DD-PBE0 on HSE06 geometries predicts that the O(i)–Zr(Ga) center in monoclinic Ga2O3 (charge 0, spin 1/2, on the Ga site with 6 O at a mean 2.00 Å, about C1 symmetry, nucleus: Ga with 5 O at 1.86 to 2.00 Å, 2.0 Å from the atom with the most spin) (remark: this charge is never the stable one) has a quadrupole coupling eQVzz/h of ⁶⁹Ga of 21.8 MHz and a net spin on the atom (in its Voronoi cell) of -0.010 electrons.